Computed values

formula & symmetry & system & method & remark & result \\
\hline
Mo & No. 229 & ordered alloy with lead at a site fraction x = 1/16 on the molybdenum sublattice, neutral Mo15Pb cell of symmetry Pm-3m, in tension along [100], other stresses relaxed & r2SCAN meta-GGA & - & strain energy (at 15% tensile strain) 221.6 meV/atom; strain energy (at 17.5% tensile strain) 269.5 meV/atom \\
Cr1 Si2 & No. 180 & C40 structure, in shear on (11-21) along [1-100], other stresses relaxed & r2SCAN meta-GGA & - & strain energy (at 1.4% shear strain) 1.3 meV/atom; strain energy (at 3.5% shear strain) 8.3 meV/atom; strain energy (at 7% shear strain) 32.4 meV/atom; strain energy (at 10.5% shear strain) 70.9 meV/atom; strain energy (at 14% shear strain) 121.0 meV/atom; strain energy (at 17.5% shear strain) 179.3 meV/atom \\
Ca1 O1 & No. 225 & in shear on (111) along [11-2], other stresses relaxed & r2SCAN meta-GGA & past the first instability in r2SCAN & strain energy (at 21% shear strain) 155.1 meV/atom; strain energy (at 24.5% shear strain) 206.3 meV/atom; strain energy (at 28% shear strain) 262.2 meV/atom; strain energy (at 31.5% shear strain) 321.7 meV/atom; strain energy (at 35% shear strain) 384.0 meV/atom; strain energy (at 38.5% shear strain) 447.9 meV/atom \\
W & Pm-3n & A15 structure, in shear on (001) along [110], other stresses relaxed & r2SCAN meta-GGA & the structure may change to another form before the highest stress; past the first instability in r2SCAN & strain energy (at 45.5% shear strain) 777.5 meV/atom \\
Al1 Fe1 & No. 221 & in tension along [100], other stresses relaxed & r2SCAN meta-GGA & a lower, probably false magnetic state was set aside; run without spin, though a magnetic state lies lower at the highest stress & strain energy (at 1% tensile strain) 0.7 meV/atom; strain energy (at 2.5% tensile strain) 4.2 meV/atom; strain energy (at 5% tensile strain) 16.1 meV/atom \\
B1 P1 & No. 216 & in tension along [110], other stresses relaxed & r2SCAN meta-GGA & - & strain energy (at 15% tensile strain) 238.2 meV/atom; strain energy (at 17.5% tensile strain) 306.5 meV/atom; strain energy (at 20% tensile strain) 378.4 meV/atom \\
Cu & Fm-3m & ordered alloy with Te on 1 of 16 Cu sites, neutral Cu15Te cell of symmetry Im-3m, in tension along [110], other stresses relaxed & r2SCAN meta-GGA & - & strain energy (at 10% tensile strain) 20.7 meV/atom \\
AlP & F-43m & in shear on (111) along [11-2], other stresses relaxed & r2SCAN meta-GGA & - & strain energy (at 21% shear strain) 94.0 meV/atom; strain energy (at 24.5% shear strain) 122.9 meV/atom; strain energy (at 28% shear strain) 154.2 meV/atom; strain energy (at 31.5% shear strain) 187.8 meV/atom; strain energy (at 35% shear strain) 222.9 meV/atom; strain energy (at 38.5% shear strain) 259.2 meV/atom \\
NbC & Fm-3m & in shear on (110) along [1-10], other stresses relaxed & r2SCAN meta-GGA & - & strain energy (at 1.4% shear strain) 1.9 meV/atom; strain energy (at 3.5% shear strain) 11.7 meV/atom; strain energy (at 7% shear strain) 45.5 meV/atom \\